formula & case & method & remark & log₁₀ of the reaction probability per gas-surface collision at 300 °C, without blocking by the layer \\
\hline
formation of SiH$_2$I* and I* from SiH$_2$I$_2$* on the Ni/Si-terminated NiSi(111) slab with CO preadsorbed at a surface density of 8.6 nm⁻² & 1.16 nm² cell & harmonic transition-state theory on rev-vdW-DF2 & this method missed its lab check on clean surfaces' barriers; the layer rearranges into a higher form than its reference, and a lower one may exist & -18.4 \\